Simulation summary

A surface Al atom (bonded to F and 3 O; 1.6 Å below the adsorbate-free surface's top heavy atom) beside intact adsorbed HBr on F-terminated amorphous Al2O3 (7.2 F nm⁻²) (coverage 0.90 per nm²) was studied in HSE06 ΔSCF on r²SCAN+rVV10 geometries (remark: its lab check passed, but had no case like this; one small patch, and a learned potential made the glass; the surface is metastable, as it has a lower form; its calibration, in a metal, may not carry over; a bond of the surface opens), where its Al 2p3/2 core-electron binding energy (CEBE) from the adsorbate-free substrate's vacuum level on a scale anchored to one measured line equals 81.04 eV.
An Al atom (bonded to 2 C and Cl, and to O of the surface) of intact adsorbed AlMe2Cl on (0001) face of low quartz (α-SiO2), terminated by geminal silanols at 9.7 per nm² (coverage 0.70 per nm²) was studied in HSE06 ΔSCF on r²SCAN+rVV10 geometries (remark: its lab check passed, but had no case like this; its calibration, in a metal, may not carry over), where its Al 2p3/2 core-electron binding energy (CEBE) from the adsorbate-free substrate's vacuum level on a scale anchored to one measured line equals 78.85 eV.